Calculated properties

We ran PBE0 on monoclinic InNaRb₂I₄ (P2/m) ((100) in-plane biaxial strain of +1.5%) and found that its theoretical band gap Eg is 4.16 eV.
When tetragonal GaIn₂PAs₂ (I-4m2) is calculated with PET-MAD-S 1.6 (machine-learned potential), the elastic constant C44 is 41.71 GPa, the Poisson's ratio (Hill) is 0.280, the HV (empirical estimate) is 4.697 GPa, the vL (polycrystal) is 4.431 km s⁻¹, the aggregate shear-wave velocity VS is 2.449 km s⁻¹ and the elastic Debye temperature θD is 275.6 K.
We ran HSEsol on orthorhombic Zr₂S (Cmcm) and found that its D(E) averaged from about 0.4 eV below to about 0.4 eV above EF is 0.338 states/eV per atom.
We ran LDA+U on monoclinic VNaOCl₄ (C2) and found that its theoretical band gap Eg is 1.50 eV.